Calculated properties

PET-MAD-S 1.6 (machine-learned potential) predicts that CuAl5 (P2/m) has a lowest optical phonon at the zone centre (negative if imaginary) of 88.38 cm⁻¹.
GGA-PBE gives Ni2AlAs (Pmc21) a lowest optical phonon at the zone centre (negative if imaginary) of 107.8 cm⁻¹.